First-principles data

[r2SCAN+rVV10] an α-In2Se3-type monolayer of GaInSe3 (Se-Ga-Se-In-Se from the bottom), the polar form is the one with its fourfold metal below, uniform polarization reversal at fixed lattice, starting with the fourfold metal below and sixfold above, s is the path length over all atoms (remark: not checked against measurements): height of the central anion above the average metal height at s = 2.35 Å = -0.06 Å, height of the central anion above the average metal height at s = 2.73 Å = -0.18 Å, height of the central anion above the average metal height at s = 3.01 Å = -0.27 Å, height of the central anion above the average metal height at s = 3.46 Å = -0.37 Å, height of the central anion above the average metal height at s = 3.75 Å = -0.42 Å, height of the central anion above the average metal height at s = 4.13 Å = -0.46 Å